Within PBEsol ΔSCF on r2SCAN geometries, interstitial H in rhombohedral LaAlO3 (space group R-3c) (charge +1, atom: Al with 6 O at 1.81 to 2.07 Å, 2.0 Å from the defect) (remark: such values missed their lab check, which had only other elements) is found to have an E_B(Al 2p) − E_B(Al 2p, perfect crystal) of 0.33 eV.
Within transition-state theory on r2SCAN+rVV10, a single Ru adatom on Cu(111) with Sn in a quarter of its top layer (remark: not checked against measurements; functionals disagree on its spin; the added element's arrangement is assumed; the prefactor is assumed, and may be tenfold off) is found to have an exchange frequency per pathway with a surface atom at 25 °C of 6.7e-06 s⁻¹, an exchange frequency per pathway with a surface atom at 100 °C of 0.022 s⁻¹, an exchange frequency per pathway with a surface atom at 250 °C of 230 s⁻¹ and an exchange frequency per pathway with a surface atom at 400 °C of 40000 s⁻¹.
CH3NH2* → CH2NH2* + H* on Mo(110) was studied in optB88-vdW//rev-vdW-DF2 (remark: not checked against measurements), where its Δ_rE for separately adsorbed species equals -0.46 eV.
the wet-chemical oxidation of the Ge-Ge bond in a GeH2F-GeH3 cluster representing germanium by aqueous HO2⁻ (3 further explicit waters, etchant at 1 mol/L, multistep oxidation) was studied in r2SCAN-D4/SMD//B3LYP-D4 (remark: this method missed its lab check; ωB97M-V's barriers for Ge and SiGe are far above those from measured etch rates), where its ΔG‡ at 25 °C (maximum rise in G from the reactants or any prior minimum) equals 40.5 kJ mol⁻¹ and its log10 of the Eyring rate constant per bond (s⁻¹) at 25 °C and 1 M etchant equals 5.7.
Within r2SCAN, the bound vacancy–fluorine pair in Ir (space group Fm-3m, No. 225) (F next to 9 Ir) (remark: not checked against measurements) is found to have a binding energy of interstitial fluorine to the vacancy excluding ZPE (positive for attraction) of 3.97 eV and an E_b of interstitial F to the vacancy (with ZPE, E_b > 0 for attraction) of 4.02 eV.
Within r2SCAN, a Ga atom (bonded to 4 O; 3.40 Å from the defect) at an O vacancy (charge +2; the missing O was bonded to 3 Ga; nearest metals Ga at 2.1 Å, Ga at 2.1 Å, Ga at 2.3 Å, Ga at 2.7 Å and Ga at 3.1 Å) in amorphous Ga2O3 (remark: such values missed their lab check; a learned potential made the glass) is found to have a ⁷¹Ga quadrupolar coupling constant C_Q of -24.2 MHz and a η_Q of 0.32.
Within PBE0-D3(BJ)//ωB97X-D3(BJ), gaseous HfCpH2⁻ (singlet, anion of: (cyclopentadienyl)dihydridohafnium) (remark: a ground state's spin is unsure) is found to have a singlet–triplet electronic energy gap (E_T − E_S) of -0.09 eV.
Within PBEsol, layer-doped t-ZrO2 (P42/nmc, Ce cation fraction 12.5%, adjacent cation planes parallel to the polar phase's bc plane filled in succession) (stress-free, Zr28Ce4O64 cell) is found to have a short lattice constant of the pseudocubic cell of 5.109 Å, a pseudocubic lattice parameter b_pc, with a_pc ≤ b_pc ≤ c_pc of 5.109 Å and a longest edge of the pseudocubic cell of 5.210 Å.
Within r2SCAN+rVV10, a slab model of the orthorhombic Pbcn HfO2 (001) surface (free-standing, 4 cation layers) (indexed on a 4.9 × 5.7 × 5.2 Å cell, bare) (remark: not checked against measurements) is found to have an eff. coordination no., cation layer 1 from the surface, avg. of both faces of 4.6 and an eff. coordination no., cation layer 2 from the surface, avg. of both faces of 5.8.
Within r2SCAN+rVV10, the reaction [C4H11O3Si]* + Ru(tmm)(CO)3 → [C4H11O3Si]Ru(tmm)(CO)2* + CO (Ru(tmm)(CO)3 = tricarbonyl(trimethylenemethane)ruthenium) at a full inhibitor layer of butyltrihydroxysilane (bound by Si(nBu)(OH)3 + NH2* → SiC4H11O3* + NH3; 3.4 per nm²) on amorphous Si3N4 with 4.3 NH2 and 4.3 NH per 100 Å² of surface (1.16 nm² cell) (remark: one patch of a glass that a learned potential made; the slab has a lower form) is found to have a Bader charge on the reacting O atom in the transition state of -1.46 e, a Bader charge on the reacting Ru atom in the transition state of 0.87 e and a Bader charge on the reacting C atom in the transition state of 1.06 e.
An In atom (bonded to 5 O at 2.05 to 2.20 Å) in amorphous InGaZnO4 (defect-free, quenched sample 5) was studied in HSE06 on r2SCAN geometries (remark: such values missed their lab check, which had only other elements; a learned potential made the glass), where its C_Q (e²qQ/h) of ¹¹⁵In equals -109 MHz.
Within scalar-relativistic MP2, an isolated neutral Sc–Ta atom pair (lowest electronic state found, relative to the separate atoms) (remark: not checked against measurements; lacks spin-orbit coupling, which matters here; far from CCSD(T), as second order isn't enough) is found to have a pair interaction energy at an interatomic distance of 1.4 Å of 17.47 eV, a pair interaction energy at an interatomic distance of 1.5 Å of 9.283 eV and a pair interaction energy at an interatomic distance of 1.6 Å of 4.286 eV.
Within PBEsol ΔSCF on r2SCAN+rVV10 geometries, a Cl atom (in Cl2HSi; bonded to Si; one of 2 alike) of reacted SiHCl3 (split into Cl2HSi (on Ge) and Cl (on Si)) on Si0.5Ge0.5(100)-p(2×2) (clean, asymmetric-dimer model) (coverage 0.82 per nm²) (remark: not checked against measurements; one random arrangement of the alloy; other products may be lower) is found to have a ΔE_B(Cl 2p3/2) relative to Si-bonded Cl in SiHCl3 gas of -1.98 eV.
the gas-phase ion-pair formation e⁻ + HfCl3(OSiMe3) → HfCl2(OSiMe3)⁺ (rearranged) + Cl⁻ + e⁻ was studied in r2SCAN-D4//ωB97X-D3(BJ) (remark: not checked against measurements), where its 0 K thermochemical limit for the reaction equals 8.21 eV.
Within PBEsol, the point defect Hf_Ru in hcp Ru (space group P6_3/mmc, No. 194) (remark: this method missed its lab check) is found to have a defect relaxation volume of 6.0 Å³, a dE_f/dε for biaxial strain in the (001) plane, tension positive of -148 meV/% and a formation energy change per unit tensile strain under [100] uniaxial stress of -55 meV/%.
Within r2SCAN+rVV10, polar orthorhombic HfO2 (space group Pca2_1) with 6.25% of the cations replaced by Al and 3.12% of the anions replaced by F (stress-free, one quasi-random Hf30Al2O62F2 cell, uniform polarization reversal with the polar and spacer layers swapping roles) is found to have an average relative displacement of anions and cations on polarization reversal of 0.498 Å and a path-averaged effective charge of an anion of -1.90 e.